First-principles data

Crystal	Symmetry	Case	Method	Remark	Result
Ni7In3	C2/m	(010) surface, 5.7 Å film	BLYP	-	calculated band gap E_g 0.0 eV
PtSnV2Se8	C2/m	-	rVV10	-	net spin moment 0.2 μB/atom
Zn6S2TeSe3	P1	-	r2SCAN	-	average volume per atom 22 A^3/atom
La2GeBr2	P-3m1	neutral Br self-interstitial (Br(i)), 35-atom cell, μ_i = μ_i(pure element)	TM	doubtful: it includes the strain energy of another functional's geometry	formation enthalpy -0.8 eV
MgYSn2	I-42m	-	r2SCAN+rVV10	-	electronic DOS in a window of about ±0.4 eV centered on the Fermi energy 0.246 states/eV per atom
Fe2Co5Pt	R3m	Al substituting for Co (next to 6 Co and 6 Fe), 5% Al	r2SCAN	-	electronic DOS in a window of about ±0.4 eV centered on the Fermi energy 0.836 states/eV per atom; spin polarization around the Fermi energy -66.86 %; total magnetic moment per cell 58.29 μ_B; largest local magnetic moment (spin contribution) 2.999 μ_B
In2Si2TeS5	-	two-dimensional (2D) nanosheet	HSE06	doubtful	m_e* 0.58 m₀
Li2IrCl6	R-3	S substituting for Cl, 4.17% S	r2SCAN+rVV10	doubtful	lattice constant a 6.161 Å; cell length c 16.80 Å; avg. dopant–NN distance (3 neighbors) 2.633 Å; lattice volume change on a per-atom basis 0.235 %
GeO	Pmn21	two-dimensional (2D) nanosheet, 4 monolayers	TASK	-	electron affinity 3.1 eV
Mg2PtPd3	Cmmm	neutral interstitial B (B(i)), 36-atom cell, μ_i = μ_i(pure element)	HSE06	doubtful: it includes the strain energy of another functional's geometry	formation enthalpy 0.6 eV
HfSn4S9Se	Cm	two-dimensional (2D) nanosheet, 1-layer-thick film	r2SCAN+D3(BJ)	-	formation energy per atom -0.7 eV/atom
CrIr	P-6m2	(11-20) surface plane, 9.3-Å-thick slab	r2SCAN	doubtful: the cells may be in different spin or electronic states, so their differences needn't come from the stated change	electronic DOS in a window of about ±0.2 eV centered on the Fermi energy 0.868 states/eV per atom
La2Cu2AlGa5	Amm2	-	r2SCAN	-	density ρ 6.766 g cm⁻³; mean nearest-neighbor separation 2.588 Å; lattice constant a 6.074 Å; lattice parameter b 6.070 Å; cell length c 10.39 Å; mean interatomic distance between gallium and its 4 nearest neighbouring atoms 2.570 Å
Pb4SnS4Se	Cm	(010) surface plane, 6.3-Å-thick slab	HSE06	-	VBM depth below vacuum 4.5 eV
TiVMo2N4	P-6m2	(11-20) surface plane, 5.6-Å-thick slab	PBEsol	-	WF 3.8 eV
TaSn2S2Se4	P3m1	N substitutional on S (N(S)) (next to 3 Ta), substituted fraction x = 1/8	rev-vdW-DF2	-	electronic DOS in a window of about ±0.4 eV centered on the Fermi energy 0.299 states/eV per atom
chalcopyrite AgInSe2	I-42d	Lu substitutional on Ag (Lu(Ag)), substituted fraction x = 1/8	vdW-DF2	-	substitutional energy -2.1 eV
TiRh5As	P4/mmm	neutral As vacancy, 28-atom cell, from the pure elements	HSE06	doubtful: it includes the strain energy of another functional's geometry	formation enthalpy 5.0 eV
NiAl3	Pnma	-	PBEsol	-	average volume per atom 14 A^3/atom
AuAsTe	C2/m	(001) surface, 19.7 Å film	LDA	-	WF 4.4 eV
TaW6	I4/mmm	Mn substitutional on W (Mn(W)) (site 3 of 3), substituted fraction x = 1/30	PBEsol+DMFT	-	largest long-lived d-shell local moment in the paramagnetic state 1.590 μ_B; maximum instantaneous local moment of a d shell 2.446 μ_B
FeRh5Ga4	P4/mmm	(110) surface, 8.4 Å film	PBEsol	-	electronic DOS in a window of about ±0.2 eV centered on the Fermi energy 0.507 states/eV per atom; spin polarization around the Fermi energy -3.45 %; largest local magnetic moment (spin contribution) 3.247 μ_B
Pd5Sn	Cmme	-	PBEsol	-	average volume per atom 15 A^3/atom
AgBr3	R-3m	(11-20) surface plane, 4.2-Å-thick slab	SCAN+rVV10	-	electron affinity 5.2 eV
FeBiO4	I41md	(110) surface, 7.3 Å film	PBEsol	-	net spin moment 0.5 μB/atom
Hf3Al2	P42/mnm	(100) surface plane, 15.0-Å-thick slab	HISS	doubtful: it includes the strain energy of another functional's geometry	specific surface energy 2.2 J/m²
Ti2NbRu6Al3	P-3m1	Ta substituting for Nb, 1 in 4	BEEF-vdW	-	electronic DOS in a window of about ±0.4 eV centered on the Fermi energy 0.722 states/eV per atom
YZrBi	P4/nmm	-	MACE-MPA-0 (machine-learned potential)	-	c44 37.03 GPa; Voigt-Reuss-Hill Poisson ratio ν_VRH 0.327
Mg6Rh2Pt	P-3m1	Ni substitutional on Rh (Ni(Rh)), substituted fraction x = 1/8	r2SCAN+rVV10	-	substitutional energy 1.2 eV
Be2GeSiAs3P	P1	-	PBEsol	-	polycrystalline P-wave velocity 6.197 km/s; speed of sound (shear waves, polycrystal) 3.731 km/s; Debye temperature from elastic constants 463.0 K
V7Co	Im-3m	Mo substitutional on vanadium (Mo(V)) (next to 8 V), substituted fraction x = 1/28	optB88-vdW	doubtful: it includes the strain energy of another functional's geometry	substitutional energy -0.2 eV
Pt5Al	P-62m	-	HSE12	-	electronic DOS in a window of about ±0.2 eV centered on the Fermi energy 0.585 states/eV per atom